Simulation summary

Task: estimate the PBEsol result for Ba3Zr3In2C2 in P-4m2.
Answer: density of states within about 0.2 eV of the Fermi level 0.555 states/eV per atom

Task: estimate the PBE result for ScIn7N8 in C2/m (-2% uniaxial strain along [001]).
Answer: lattice constant a 21.77 Å, lattice constant b 3.340 Å, lattice constant c 5.624 Å, density 7.829 g/cm³, mean distance to the nearest neighbour 2.305 Å and shortest distance from N to its first shell of neighbours 2.290 Å

Task: estimate the SCAN result for AuCu3-type Tl<sub>3</sub>Y in Pm-3m, no. 221 (remark: doubtful).
Answer: density of states within about 0.2 eV of the Fermi level 0.472 states/eV per atom

Q: What does PBE+D3(BJ) give for NbW<sub>3</sub>S<sub>7</sub>Se in P3m1, no. 156?
A: The density of states within about 0.4 eV of the Fermi level is 0.191 states/eV per atom.

Task: estimate the PBEsol result for Ti<sub>2</sub>HfO<sub>6</sub> in C2, no. 5.
Answer: calculated band gap 3.80 eV

Task: estimate the LDA result for Ga2Al2As3Sb in Pm.
Answer: mean electron effective mass 0.08 m_e

Q: What does PET-OMAD-S (machine-learned potential) give for ordered Sc<sub>0.5</sub>Ga<sub>0.5</sub>N in P3m1, no. 156 ((11-20) plane strained biaxially by +3%, remaining dimensions unchanged)?
A: The energy relative to the unstrained cell is 23.59 meV/atom and the mean in-plane stress, positive in tension is 9.315 GPa.

Task: estimate the PBEsol result for SnHfO<sub>4</sub> in Cmmm, no. 65.
Answer: density 8.122 g/cm³, mean distance to the nearest neighbour 2.073 Å, lattice constant a 6.774 Å, lattice constant b 6.825 Å, lattice constant c 3.195 Å and mean distance from the Hf site to its 6 nearest neighbours 2.072 Å